DFT results

When Zr in place of Ga at the 180° domain wall on (10-10) in wurtzite GaN (the zigzag inversion boundary IDB*, charge +1, one defect per 99 Å² of wall, wall moving held flat) is calculated with HSE06 on r²SCAN+rVV10 geometries (remark: not checked against measurements), the domain-wall motion barrier without the defect, for the same wall area is 3.425 eV.
When substitutional Gd_Hf defect at the (010) 180° domain wall of Pca2_1 Hf0.5Zr0.5O2 (with the tetragonal pattern reversed and the polar layers in register, which is locally Pbca, cations ordered in planes that alternate along c, charge -1, defect at (0, 0, 0) of the non-polar parent's cell, one defect per 53 Å² of wall, wall moving with oxygen crossing the cation plane) is calculated with LDA on r²SCAN+rVV10 geometries (remark: not checked against measurements), the domain-wall motion barrier without the defect, for the same wall area is 0.766 eV.
We ran r²SCAN+rVV10 on Y in place of Zr paired with a vacancy of O at the 180° domain wall on (100) in polar orthorhombic (Pca21) ZrO2 (with the tetragonal pattern kept and the polar layers in register, charge +1, defect at (0, 0, 0) and (0.25, -0.25, 0.25) of the non-polar parent's cell, 3-fold O site, one defect per 51 Å² of wall, wall moving with oxygen staying in its cation tetrahedron) (remark: not checked against measurements; depends on the cell's width) and found that its domain-wall motion barrier without the defect, for the same wall area is 0.171 eV.
We ran HSE06 on r²SCAN+rVV10 geometries on Mg_Al–V_N pair at the 180° (10-10) DW in wurtzite-phase AlN (the zigzag inversion boundary IDB*, charge +2, defect at (0.333, 0.667, 0) and (0.333, 0.667, -0.5) of the non-polar parent's cell, one defect per 93 Å² of wall, wall moving held flat) (remark: not checked against measurements) and found that its domain-wall motion barrier without the defect, for the same wall area is 3.071 eV.
We ran r²SCAN+rVV10 on Fe in place of Ti at the head-to-tail 90° domain wall on (101) in tetragonal PbTiO3 (charge -1, defect at (0.5, 0.5, 0.5) of the non-polar parent's cell, one defect per 89 Å² of wall) (remark: not checked against measurements; a lower bound) and found that its domain-wall motion barrier without the defect, for the same wall area is 0.043 eV.
When substitutional Al on the Hf site with a paired O vacancy at the 180° domain boundary on the (010) plane in polar Pca2₁ Hf0.5Zr0.5O2 (with the tetragonal pattern kept and the polar layers in register, cations ordered in planes that alternate along c, charge +1, defect at (0, 0, 0) and (0.25, -0.25, 0.25) of the non-polar parent's cell, 3-fold O site, one defect per 53 Å² of wall, wall moving with oxygen staying in its cation tetrahedron) is calculated with r²SCAN+rVV10 (remark: not checked against measurements), the domain-wall motion barrier without the defect, for the same wall area is 0.141 eV.
We ran r²SCAN+rVV10 on aluminum substituted for hafnium and complexed with one oxygen vacancy at the head-to-tail 90° (011) domain boundary in orthorhombic HfO2 (space group Pca21) (a twin that exchanges b and c, by the operation (a,c,b), charge +1, defect at (0, 0, 0) and (0.25, -0.25, -0.25) of the non-polar parent's cell, 3-fold O site, one defect per 74 Å² of wall, wall moving with oxygen staying in its cation tetrahedron) (remark: not checked against measurements) and found that its domain-wall motion barrier without the defect, for the same wall area is 0.069 eV.
When substitutional Al on the Zr site with a paired O vacancy at the 180° domain boundary on the (010) plane in polar Pca2₁ ZrO2 (with the tetragonal pattern reversed and the polar layers in register, which is locally Pbca, charge +1, defect at (0, 0, 0) and (-0.25, -0.25, 0.25) of the non-polar parent's cell, 3-fold O site, one defect per 54 Å² of wall, wall moving with oxygen crossing the cation plane) is calculated with r²SCAN on r²SCAN+rVV10 geometries (remark: not checked against measurements), the domain-wall motion barrier without the defect, for the same wall area is 0.688 eV.
When H⁺ bound to O at the 180° (010) domain wall in orthorhombic Pca2_1 HfO2 (with the tetragonal pattern reversed and the polar layers in register, which is locally Pbca, charge +1, defect at (0.25, 0.75, 0.25) of the non-polar parent's cell, 3-fold O site, one defect per 53 Å² of wall, wall moving with oxygen crossing the cation plane) is calculated with r²SCAN+rVV10 (remark: not checked against measurements), the domain-wall motion barrier without the defect, for the same wall area is 0.826 eV.
When niobium substituted for lithium at the 180° domain wall on the (11-20) plane of LiNbO3 (space group R3c) (the Y wall, charge +4, defect at (0.25, 0.25, 0.25) of the non-polar parent's rhombohedral cell, one defect per 82 Å² of wall) is calculated with LDA on r²SCAN+rVV10 geometries (remark: not checked against measurements), the domain-wall motion barrier without the defect, for the same wall area is 0.141 eV.
When Sc in place of Al paired with a vacancy of N at the 180° domain wall on (10-10) in wurtzite AlN (the zigzag inversion boundary IDB*, charge +1, defect at (0.333, 0.667, 0) and (0.333, 0.667, 0.5) of the non-polar parent's cell, one defect per 93 Å² of wall, wall moving held flat) is calculated with LDA on r²SCAN+rVV10 geometries (remark: not checked against measurements), the domain-wall motion barrier without the defect, for the same wall area is 2.976 eV.
We ran LDA on r²SCAN+rVV10 geometries on substitutional Nb on the Ti site at the 180° domain wall lying in the (100) plane of tetragonal PbTiO3 (with a and b clamped to SrTiO3, charge +1, defect at (0.5, 0.5, 0.5) of the non-polar parent's cell, one defect per 145 Å² of wall, wall moving held flat) (remark: not checked against measurements; may not be converged with the cell's length) and found that its domain-wall motion barrier without the defect, for the same wall area is 0.849 eV.
We ran PBEsol on r²SCAN+rVV10 geometries on paired Sc_Al and O_N substituents at the 180° DW on (21-30) in wz-AlN (an IDB* with a kink every 2½ cells, whose step moves those kinks, charge +1, defect at (0.333, 0.667, 0) and (0.667, 0.333, 0) of the non-polar parent's cell, one defect per 82 Å² of wall) (remark: not checked against measurements) and found that its domain-wall motion barrier without the defect, for the same wall area is 0.940 eV.
When Sc in place of Ga paired with O in place of N at the 180° domain wall on (10-10) in wurtzite GaN (the zigzag inversion boundary IDB*, charge +1, defect at (0.333, 0.667, 0) and (-0.333, 0.333, 0) of the non-polar parent's cell, one defect per 99 Å² of wall, wall moving held flat) is calculated with LDA on r²SCAN+rVV10 geometries (remark: not checked against measurements), the domain-wall motion barrier without the defect, for the same wall area is 3.459 eV.
When wurtzite ZnO with an oxygen vacancy at a 180° domain wall on the (10-10) plane (the zigzag inversion boundary IDB*, charge +2, one defect per 101 Å² of wall, wall moving held flat) is calculated with HSE06 on r²SCAN+rVV10 geometries (remark: not checked against measurements), the domain-wall motion barrier without the defect, for the same wall area is 1.474 eV.
When an O vacancy at the 180° domain wall on (010) in polar orthorhombic (Pca2₁) HfO2 (with the tetragonal pattern kept and the polar layers in register, charge +2, defect at (0.25, 0.25, 0.25) of the non-polar parent's cell, 4-fold O site, one defect per 53 Å² of wall, wall moving with oxygen staying in its cation tetrahedron) is calculated with LDA on r²SCAN+rVV10 geometries (remark: not checked against measurements), the domain-wall motion barrier without the defect, for the same wall area is 0.191 eV.
We ran LDA on r²SCAN+rVV10 geometries on paired B_Al and O_N substituents at the 180° DW on (11-20) in wz-AlN (the armchair inversion boundary, charge +1, defect at (0.333, 0.667, 0) and (-0.333, 0.333, 0) of the non-polar parent's cell, one defect per 107 Å² of wall, wall moving held flat) (remark: not checked against measurements) and found that its domain-wall motion barrier without the defect, for the same wall area is 1.946 eV.
We ran PBEsol on r²SCAN+rVV10 geometries on O-for-N substitution at the (11-20) 180° domain wall of wurtzite-structure AlN (the armchair inversion boundary, charge +1, one defect per 107 Å² of wall, wall moving held flat) (remark: not checked against measurements) and found that its domain-wall motion barrier without the defect, for the same wall area is 1.873 eV.
When substitutional K on the Ba site at the 180° domain wall lying in the (100) plane of tetragonal BaTiO3 (with a and b clamped to SrTiO3, charge -1, defect at (0, 0, 0) of the non-polar parent's cell, one defect per 65 Å² of wall, wall moving held flat) is calculated with r²SCAN on r²SCAN+rVV10 geometries (remark: not checked against measurements), the domain-wall motion barrier without the defect, for the same wall area is 0.312 eV.
We ran LDA on r²SCAN+rVV10 geometries on Zn-for-Al substitution at the (11-20) 180° domain wall of wurtzite-structure AlN (the armchair inversion boundary, charge -1, one defect per 107 Å² of wall, wall moving held flat) (remark: not checked against measurements) and found that its domain-wall motion barrier without the defect, for the same wall area is 1.946 eV.
We ran HSE06 on r²SCAN+rVV10 geometries on an oxygen vacancy located in the (100) 180° domain wall of tetragonal PbTiO3 (with a and b clamped to SrTiO3, charge +2, defect at (0, 0.5, 0.5) of the non-polar parent's cell, one defect per 65 Å² of wall, wall moving held flat) (remark: not checked against measurements; may not be converged with the cell's length) and found that its domain-wall motion barrier without the defect, for the same wall area is 0.402 eV.
When La in place of Zr at the 180° domain wall on (100) in polar orthorhombic (Pca21) ZrO2 (with the tetragonal pattern kept and the polar layers in register, charge -1, defect at (0, 0, 0) of the non-polar parent's cell, one defect per 51 Å² of wall, wall moving with oxygen staying in its cation tetrahedron) is calculated with LDA on r²SCAN+rVV10 geometries (remark: not checked against measurements; depends on the cell's width), the domain-wall motion barrier without the defect, for the same wall area is 0.186 eV.
We ran LDA on r²SCAN+rVV10 geometries on H⁺ bound to O at the 180° (100) domain wall in orthorhombic Pca2_1 Hf0.5Zr0.5O2 (with the tetragonal pattern reversed and the polar layers in register, cations ordered in planes that alternate along c, charge +1, defect at (0.25, 0.75, 0.25) of the non-polar parent's cell, 3-fold O site, one defect per 51 Å² of wall, wall moving with oxygen crossing the cation plane) (remark: not checked against measurements) and found that its domain-wall motion barrier without the defect, for the same wall area is 0.138 eV.
When substitutional Y on the Hf site with a paired O vacancy at the 180° domain boundary on the (010) plane in polar Pca2₁ HfO2 (with the tetragonal pattern reversed and the polar layers in register, which is locally Pbca, charge +1, defect at (0, 0, 0) and (0.25, -0.25, 0.25) of the non-polar parent's cell, 3-fold O site, one defect per 53 Å² of wall, wall moving with oxygen crossing the cation plane) is calculated with r²SCAN on r²SCAN+rVV10 geometries (remark: not checked against measurements), the domain-wall motion barrier without the defect, for the same wall area is 0.856 eV.
We ran PBEsol on r²SCAN+rVV10 geometries on the La-for-Hf substitution at a (011)-plane 90° domain wall with head-to-tail polarization in the Pca2_1 phase of Hf0.5Zr0.5O2 (a twin that exchanges b and c, by the operation (a,c,b), cations ordered in planes that alternate along a, charge -1, defect at (0, 0, 0) of the non-polar parent's cell, one defect per 75 Å² of wall, wall moving with oxygen staying in its cation tetrahedron) (remark: not checked against measurements) and found that its domain-wall motion barrier without the defect, for the same wall area is 0.068 eV.
We ran r²SCAN on r²SCAN+rVV10 geometries on Li-for-Zn substitution at the (21-30) 180° domain wall of wurtzite-structure ZnO (an IDB* with a kink every 2½ cells, whose step moves those kinks, charge -1, one defect per 89 Å² of wall) (remark: not checked against measurements) and found that its domain-wall motion barrier without the defect, for the same wall area is 0.486 eV.
When a vacancy of Ba paired with a vacancy of O at the 180° domain wall on (100) in tetragonal BaTiO3 (with a and b clamped to SrTiO3, charge 0, defect at (0, 0, 0) and (-0.5, -0.5, 0) of the non-polar parent's cell, one defect per 65 Å² of wall, wall moving held flat) is calculated with PBEsol on r²SCAN+rVV10 geometries (remark: not checked against measurements), the domain-wall motion barrier without the defect, for the same wall area is 0.307 eV.
When substitutional W_Zr defect at the (010) 180° domain wall of Pca2_1 ZrO2 (with the tetragonal pattern reversed and the polar layers in register, which is locally Pbca, charge +2, defect at (0, 0, 0) of the non-polar parent's cell, one defect per 54 Å² of wall, wall moving with oxygen crossing the cation plane) is calculated with PBEsol on r²SCAN+rVV10 geometries (remark: not checked against measurements), the domain-wall motion barrier without the defect, for the same wall area is 0.650 eV.
When C-for-N substitution at the (21-30) 180° domain wall of wurtzite-structure AlN (an IDB* with a kink every 2½ cells, whose step moves those kinks, charge -1, one defect per 82 Å² of wall) is calculated with r²SCAN+rVV10 (remark: not checked against measurements), the domain-wall motion barrier without the defect, for the same wall area is 1.025 eV.
We ran r²SCAN+rVV10 on substitutional Ta_Hf defect at the (010) 180° domain wall of Pca2_1 Hf0.5Zr0.5O2 (with the tetragonal pattern kept and the polar layers in register, cations ordered in planes that alternate along c, charge +1, defect at (0, 0, 0) of the non-polar parent's cell, one defect per 53 Å² of wall, wall moving with oxygen staying in its cation tetrahedron) (remark: not checked against measurements) and found that its domain-wall motion barrier without the defect, for the same wall area is 0.141 eV.
When substitutional Sr_Hf defect at the (010) 180° domain wall of Pca2_1 Hf0.5Zr0.5O2 (with the tetragonal pattern reversed and the polar layers in register, which is locally Pbca, cations ordered in planes that alternate along c, charge -2, defect at (0, 0, 0) of the non-polar parent's cell, one defect per 53 Å² of wall, wall moving with oxygen crossing the cation plane) is calculated with PBEsol on r²SCAN+rVV10 geometries (remark: not checked against measurements), the domain-wall motion barrier without the defect, for the same wall area is 0.729 eV.
We ran r²SCAN+rVV10 on the Si-for-Hf substitution at a (011)-plane 90° domain wall with head-to-tail polarization in the Pca2_1 phase of HfO2 (a twin that exchanges b and c, by the operation (a,c,b), charge 0, defect at (0.5, 0.5, 0) of the non-polar parent's cell, one defect per 74 Å² of wall, wall moving with oxygen staying in its cation tetrahedron) (remark: not checked against measurements) and found that its domain-wall motion barrier without the defect, for the same wall area is 0.069 eV.